Calculated properties

HSE06 gives a sheet of Mn2AsPS6 (+3% biaxial strain in its plane) a net magnetization of 0.80 μ_B/atom. rev-vdW-DF2 predicts that orthorhombic CuCl$_{2}$ (copper(II) chloride) (space group No. 58) ((010) in-plane biaxial strain of -3%, no out-of-plane cell relaxation) has a net magnetization of 0.29 μ_B/atom. PBE+U predicts that monoclinic Na$_{2}$Mn$_{3}$GaO$_{8}$ (space group No. 15) has a net magnetization of 0.71 μ_B/atom. RPBE gives rhombohedral MnCoTi$_{2}$O$_{6}$ (space group No. 146) (remark: not the ground state) a net magnetization of 0.40 μ_B/atom. PBE gives tetragonal Ni$_{6}$CuAl (space group No. 123) a net magnetization of 0.27 μ_B/atom. r2SCAN gives orthorhombic VTiO$_{4}$ (space group No. 65) (constrained to the GeTiO$_{4}$ lattice) a net magnetization of 0.17 μ_B/atom. PBE+U gives Rb2FeP2O7 (space group P-421m) a net magnetization of 0.00 μ_B/atom. PBE+U gives monoclinic Li$_{3}$V$_{4}$FeO$_{12}$ (space group No. 5) a net magnetization of 0.15 μ_B/atom. TPSS predicts that tetragonal Fe$_{2}$CoNi (space group No. 123) ((100) biaxial strain, ε = +1%) has a net magnetization of 1.97 μ_B/atom. PBE predicts that YTiO3 (space group Pm-3m) (on the lattice of YAlO3) has a net magnetization of 0.00 μ_B/atom. Experiment gives unstrained YTiO3 (phase not stated) a saturation moment per atom of 0.168 μB (single crystal, 4.2 K). PBE predicts that tetragonal KLaRu$_{2}$O$_{6}$ (space group No. 123) (remark: doubtful) has a net magnetization of 0.10 μ_B/atom. LDA predicts that MnCoPd3Ni3 (space group P-4m2) has a net magnetization of 1.04 μ_B/atom.